Al2N4ScY (Cmmm) | DFT-LDA (remark: doubtful: it includes the strain energy of another functional's geometry) | energy of mixing from YSc3N4 and YAl3N4 in the Cmmm structure 167.6 meV/atom